Simulation summary

[HSE06] Ga2Al8P4Sb5As (space group C2), biaxial ε∥ = +1%, (001) plane: maximum first-shell Ga–neighbour separation r_max = 2.620 Å, lattice strain perpendicular to the (001) planes = -0.899 %
[PBEsol] CeGa (space group Cmcm), +2% biaxial strain in the (001) plane: maximum first-shell Ga–neighbour separation r_max = 2.577 Å, lattice strain perpendicular to the (001) planes = -1.446 %
[r2SCAN] YGa (space group Cmcm), uniaxially strained by -2% along [100]: maximum first-shell Ga–neighbour separation r_max = 2.607 Å, mean lateral strain ε_lat = 0.561 %
[r2SCAN] Mg6Pd2AlGa (space group Pmm2), uniaxially strained by +1% along [010]: maximum first-shell Ga–neighbour separation r_max = 3.013 Å, mean lateral strain ε_lat = -0.166 %